Simulation summary

According to r2SCAN meta-GGA, Cu7ZnSi2 (I4/mmm, no. 139) has an electronic density of states at the Fermi level N(E_F) of 0.25 per eV per atom.
According to r2SCAN meta-GGA, Ca5Al5Bi (P-6m2) has a color coordinate L* of 79, a CIELAB red-green coordinate a* of 3, a b* coordinate in CIELAB colour space of -1 and a C*_ab of 3.
At the r2SCAN meta-GGA level, IrAuZn2 (P4/mmm, no. 123) shows a free-carrier plasma energy without interband screening of 5.88 eV, a minimum Drude plasma frequency over polarization directions of 5.43 eV, a lowest plasmon frequency of 16.21 eV, a LSPR quality factor −ε′/ε″ (λ = 633 nm) of 0.53, a solar-weighted absorptance of an optically thick sample of 37 % and a fraction of daylight transmitted by a 10-nm-thick film of 28 %.
At the r2SCAN meta-GGA level, CaNpZr2O8 (Cmmm, no. 65) shows an E_form of -3.42 eV/atom.